DFT results

ordered Ge0.1Si0.9 (space group I-4, tetragonal)
functional: MACE-MPA-0 (machine-learned potential)
lowest optical phonon at the zone centre (negative if imaginary): 147.4 cm⁻¹

WSe2 (tungsten(IV) selenide), two-dimensional crystal, isotropic in-plane strain of -0.5%
functional: SevenNet-l3i5 (machine-learned potential)
lowest optical phonon at the zone centre (negative if imaginary): 129.0 cm⁻¹

AlInO3 (space group Imma, orthorhombic)
functional: DFT-PBEsol
lowest optical phonon at the zone centre (negative if imaginary): 15.74 cm⁻¹
mean electronic relative permittivity: 4.456
long-wavelength refractive index (mean over directions): 2.111

LaIr3Si2 (space group P6/mmm)
functional: PET-MAD-S 1.6 (machine-learned potential)
lowest optical phonon at the zone centre (negative if imaginary): 67.53 cm⁻¹

rock salt lanthanum monophosphide, (001) plane strained biaxially by -3%
functional: DFT-PBEsol
lowest optical phonon at the zone centre (negative if imaginary): 116.0 cm⁻¹

ordered AlAs0.5Sb0.5 (space group R3m, rhombohedral), (0001) plane strained biaxially by +1.6%
functional: DFT-PBE
lowest optical phonon at the zone centre (negative if imaginary): 60.54 cm⁻¹

YGa3 (space group Pm-3m), on the lattice of ScGa3
functional: PET-OMAD-S (machine-learned potential)
lowest optical phonon at the zone centre (negative if imaginary): 118.1 cm⁻¹

α-cristobalite-like carbon dioxide (space group P41212, tetragonal)
functional: DFT-PBE
lowest optical phonon at the zone centre (negative if imaginary): 152.8 cm⁻¹

AsSbSe2Te (space group P2/m, monoclinic)
functional: PET-MAD-S 1.6+D3(BJ) (machine-learned potential)
lowest optical phonon at the zone centre (negative if imaginary): -78.60 cm⁻¹

GaTh2 (space group I4/mcm, tetragonal)
functional: DFT (r2SCAN)
lowest optical phonon at the zone centre (negative if imaginary): 47.28 cm⁻¹

HfTi5N6 (space group P2/m)
functional: PET-OMat-S (machine-learned potential)
lowest optical phonon at the zone centre (negative if imaginary): 129.3 cm⁻¹

L10 PdPt, (001) plane strained biaxially by -1%
functional: rVV10
lowest optical phonon at the zone centre (negative if imaginary): 132.2 cm⁻¹

Li5SbO5 (space group C2/m), +3% uniaxial strain along [001]
functional: DFT-PBEsol
lowest optical phonon at the zone centre (negative if imaginary): 134.6 cm⁻¹
mean electronic relative permittivity: 3.297
long-wavelength refractive index (mean over directions): 1.816

sinoite (disilicon dinitride oxide)
functional: MACE-MPA-0 (machine-learned potential)
lowest optical phonon at the zone centre (negative if imaginary): 164.8 cm⁻¹

WAgO3 (space group Pm-3m, cubic)
functional: DFT-PBE
lowest optical phonon at the zone centre (negative if imaginary): 89.05 cm⁻¹

AgRbI2 (space group P-3m1, trigonal), at 2 GPa
functional: PET-MAD-S 1.6 (machine-learned potential)
lowest optical phonon at the zone centre (negative if imaginary): 62.36 cm⁻¹

SiO2 (silicon(IV) oxide) (space group Ama2, orthorhombic)
functional: DFT-PBEsol
lowest optical phonon at the zone centre (negative if imaginary): 36.28 cm⁻¹
mean electronic relative permittivity: 2.204
long-wavelength refractive index (mean over directions): 1.485
measured: SiO2 (amorphous, fused quartz): refractive index = 1.46 (visible); SiO2 (phase not stated): electronic permittivity = 2.3 (from n squared)

In3AsSb2 (space group Imm2, orthorhombic)
functional: DFT-PBEsol
lowest optical phonon at the zone centre (negative if imaginary): 34.00 cm⁻¹

NbAlLiP3 (space group Ama2, orthorhombic)
functional: PET-MAD-S 1.6 (machine-learned potential)
remark: doubtful: it relaxed to a cell whose proportions differ from the given one's by over 8%
lowest optical phonon at the zone centre (negative if imaginary): 27.06 cm⁻¹

Al2NP (space group R3m)
functional: DFT (LDA)
lowest optical phonon at the zone centre (negative if imaginary): 154.1 cm⁻¹

ordered Sn0.25Si0.75 (space group Fmm2, orthorhombic)
functional: PET-MAD-S 1.6 (machine-learned potential)
lowest optical phonon at the zone centre (negative if imaginary): 111.9 cm⁻¹

ZnIn2Te4 (space group I-4)
functional: DFT-PBEsol
lowest optical phonon at the zone centre (negative if imaginary): 48.36 cm⁻¹

MoS2 (moly disulfide), two-dimensional crystal, uniaxial strain of +3% parallel to the shortest primitive vector, no Poisson relaxation
functional: DFT-PBE
lowest optical phonon at the zone centre (negative if imaginary): 269.4 cm⁻¹

CuMgF3 (space group P2/m, monoclinic)
functional: PET-MAD-S 1.6 (machine-learned potential)
lowest optical phonon at the zone centre (negative if imaginary): 75.12 cm⁻¹